Simulation summary

[revTPSS] Cs2Te5 (C2/m, monoclinic): E_f = -0.60 eV per atom
[PET-OMAD-S (machine-learned potential)] HfZr2N2 (Immm): E_f = -1.66 eV per atom
[PBEsol] MnOs4Co2Pd (I4/mmm, tetragonal): E_f = 0.46 eV per atom
[r2SCAN] Sc4PSeS2 (P2/m): E_f = -1.98 eV per atom
[PBEsol] CrPt2Sn (Fm-3m, cubic) (remark: not the ground state): E_f = -0.19 eV per atom
[PBEsol] AgAlTiS4 (C2, monoclinic): E_f = -0.88 eV per atom
[HSE06] Ru3PtNiAl5 (P4mm, tetragonal): E_f = -0.97 eV per atom
[RPA@r2SCAN] InAl2N2Sb (P3m1, trigonal): E_f = -0.24 eV per atom
[r2SCAN] SiSeS (P4/mbm, tetragonal): E_f = 0.32 eV per atom
[LDA] Al8N2AsP3Sb2 (C2, monoclinic) (remark: doubtful: it includes the strain energy of another functional's geometry): E_f = -0.60 eV per atom
[r2SCAN] Pd2AuNiSn4 (P-3m1): E_f = -0.33 eV per atom
[PBEsol] SrCaO4 (C2, monoclinic): E_f = -2.05 eV per atom
[SevenNet-l3i5 (machine-learned potential)] La3TaSe7 (Cmcm, orthorhombic): E_f = -1.57 eV per atom
[r2SCAN+D3(BJ)] C6H7NS3 (P21/m): E_f = -0.04 eV per atom
[GAM] NiRhAl2 (Fm-3m, cubic): E_f = -0.81 eV per atom
[PET-MAD-S 1.6 (machine-learned potential)] SrCa3Ir2Ag2N2 (Pmna, orthorhombic): E_f = -0.58 eV per atom
[r2SCAN] Ti5In3 (Cmmm, orthorhombic): E_f = -0.18 eV per atom
[LDA] ZnSnSe (P3m1, trigonal): E_f = -0.20 eV per atom
[PBEsol] Co5CuP (P4/mmm, tetragonal): E_f = -0.06 eV per atom
[HSE06] PdNiInSb (P4mm) (remark: doubtful: it includes the strain energy of another functional's geometry): E_f = -0.29 eV per atom
[HSE06] K2LiTiCl6 (P-3m1, trigonal): E_f = -2.01 eV per atom
[r2SCAN] GaAlN2 (P3m1), P3m1 order with 38% unlike pairs: E_f = -1.18 eV per atom
[HSE06] Mo4HfSiN2 (P-6m2, hexagonal): E_f = -0.05 eV per atom
[MACE-MPA-0 (machine-learned potential)] Al3PAs2 (Immm): E_f = -0.26 eV per atom
[PBEsol] AgFe4MnSe8 (F-43m, cubic) (remark: not the ground state): E_f = -0.22 eV per atom
[r2SCAN-L] Ag2Cu3NiSn2 (Pm, monoclinic) (remark: doubtful: it includes the strain energy of another functional's geometry): E_f = 0.08 eV per atom
[LDA] CoNi3Cu4 (Cmm2, orthorhombic) (remark: doubtful: it includes the strain energy of another functional's geometry): E_f = 0.10 eV per atom
[BEEF-vdW] TiWNiSi3 (Amm2, orthorhombic): E_f = -0.31 eV per atom
[PBEsol] Cd4S3Se (Pmn21): E_f = -0.60 eV per atom
[HSE06] HgCd5S4Te2 (P3m1, trigonal): E_f = -0.59 eV per atom
[r2SCAN] C4H8N2Se4 (C2/m, monoclinic) (remark: doubtful: it includes the strain energy of another functional's geometry): E_f = 0.06 eV per atom
[rev-vdW-DF2] HfW4Se5Te5 (P3m1, trigonal): E_f = -0.20 eV per atom